Simulation summary

When Sc8HfB12N2F (P-3m1) is calculated with DFT-r2SCAN, the density is 4.71 g/cm³, the cohesive energy is 6.41 eV/atom and the states at Fermi level is 0.282 per eV per atom.
When hafnium tin oxide (HfSn3O8) (Cmmm) is calculated with DFT-r2SCAN, the volume is 12.2 Å³/atom.
When LiCuO2 (I41/amd) is calculated with r2SCAN+U, the shear modulus is 59 GPa and the Young's modulus is 146 GPa.
When Nb6Ir2B9 (Fmmm) is calculated with DFT-r2SCAN, the calculated band gap is 0.00 eV.